Calculated properties

## Hf₃Zr₃AlPb (#148)
GGA-PBEsol results
DOS within ~0.4 eV of EF: 1.119 states/eV per atom

## Co₂S₃O₈ (#15)
r²SCAN results
magnetic moment: 0.0 μB per atom

## SiO₂ (silicon(IV) oxide) (#139), under biaxial strain of +0.5% in the (001) plane
MACE-MPA-0 (machine-learned potential) results
strain energy per atom: 0.454 meV per atom
average in-plane stress (tensile positive): 0.812 GPa

## Ni4GeSi3 (P21/m)
GGA-PBE results
ΔEf: -0.4 eV/atom

## TiCuBi (#194)
r²SCAN results
DOS within ~0.2 eV of EF: 0.567 states/eV per atom
near-EF spin polarization: 43.46 %
highest spin moment of any atom: 0.977 Bohr magnetons

## zinc blende scandium(III) nitride
optB86b-vdW results
Poisson's ratio (Voigt–Reuss–Hill average): 0.365
longitudinal acoustic velocity (polycrystalline average): 7.756 km s⁻¹
isotropic aggregate VS: 3.577 km s⁻¹
θD from the mean sound velocity: 492.8 K
lab value: ScN (Fm-3m): Debye temperature 721 K

## Sn₅OS₄ (#139)
MACE-MPA-0 (machine-learned potential) results
lowest ω_opt(Γ) (< 0 if imaginary): -218.4 1/cm

## Pb₂Ge₅C (#156)
MACE-MPA-0 (machine-learned potential) results
remark: without LO-TO splitting
top zone-centre optical mode: 383 1/cm